| compound | space group | case | theory | ΔE relative to P312 [meV per atom] |
|---|---|---|---|---|
| F6SrW | No. 225 | started as Fm-3m | DFT (PBEsol) | -23.48 |